DFT results

Compound & System & Functional & Remark & Minimum energy thermochemically required for the reaction at 0 K [eV] \\
\hline
gas-phase DEA channel MoCl2(CO) + e⁻ → MoCl2⁻ + CO & - & B2GP-PLYP-D3(BJ)//ωB97X-D3(BJ) & not checked against measurements; a ground state's spin is unsure & -1.28 \\
gas-phase DEA reaction BHF2 + e⁻ → BHF⁻ + F & - & PBE0-D3(BJ)//ωB97X-D3(BJ) & not checked against measurements & 7.05 \\
the gas-phase dissociative electron attachment e⁻ + Nb(OMe)2 → Nb(OMe)⁻ + OCH3 & - & CCSD(T)//ωB97X-D3(BJ) & not checked against measurements & 4.57 \\
formation of the NH2⁺ fragment ion via e⁻ + Mg(NH2) → Mg + NH2⁺ + 2e⁻ in the gas phase & - & r2SCAN-D4//ωB97X-D3(BJ) & not checked against measurements & 13.13 \\
gas-phase ion-pair formation e⁻ + RhCp(NCMe) → RhCp⁻ + MeCN⁺ + e⁻ & NCMe: acetonitrile & B2GP-PLYP-D3(BJ)//ωB97X-D3(BJ) & not checked against measurements & 12.64 \\
the gas-phase dissociative ionization e⁻ + ScHCl2 → ScHCl⁺ + Cl + 2 e⁻ & - & PBE0-D3(BJ)//ωB97X-D3(BJ) & not checked against measurements & 12.09 \\
gas-phase dipolar dissociation e⁻ + Mo(CO)5(PH3) → Mo(CO)4(PH3)⁻ + CO⁺ + e⁻ & - & ωB97M-V//ωB97X-D3(BJ) & not checked against measurements & 14.39 \\
gas-phase dissociative electron attachment e⁻ + InCl2(NMe2) → InCl2 + NMe2⁻ & - & B2GP-PLYP-D3(BJ)//ωB97X-D3(BJ) & not checked against measurements & 1.94 \\
gas-phase dipolar dissociation e⁻ + Rh(CO)3 → Rh(CO)2⁻ + CO⁺ + e⁻ & - & PBE0-D3(BJ)//ωB97X-D3(BJ) & not checked against measurements & 13.42 \\
gas-phase ion-pair formation e⁻ + Sn(OtBu)4 → Sn(OtBu)3⁻ + OtBu⁺ (rearranged) + e⁻ & - & ωB97M-V//ωB97X-D3(BJ) & not checked against measurements & 6.22 \\
ionizing electron–Ge(OH)3 collision in the gas phase that yields the Ge(OH)2 cation, a neutral OH fragment and 2 free electrons & - & PBE0-D3(BJ)//ωB97X-D3(BJ) & not checked against measurements & 11.66 \\
the gas-phase ion-pair formation e⁻ + MoClBr4 → MoClBr3⁺ + Br⁻ + e⁻ & - & ωB97M-V//ωB97X-D3(BJ) & not checked against measurements & 6.45 \\
the gas-phase dissociative ionization e⁻ + IrCp(CO)(NH3) → IrCp(NH3)⁺ + CO + 2 e⁻ & - & ωB97M-V//ωB97X-D3(BJ) & not checked against measurements; far from the other functionals & 8.32 \\
gas-phase dissociative ionization e⁻ + TiF4(py) → TiF4 + pyridine⁺ + 2 e⁻ & py: pyridine & PBE0-D3(BJ)//ωB97X-D3(BJ) & not checked against measurements & 9.76 \\
gas-phase dissociative electron attachment e⁻ + Zn(NEt2) → Zn + NEt2⁻ & - & B2GP-PLYP-D3(BJ)//ωB97X-D3(BJ) & not checked against measurements & -0.17 \\
gas-phase ion-pair formation e⁻ + Si(NMe2)(OEt) → Si(NMe2)⁺ + OEt⁻ + e⁻ & - & ωB97M-V//ωB97X-D3(BJ) & not checked against measurements & 9.28 \\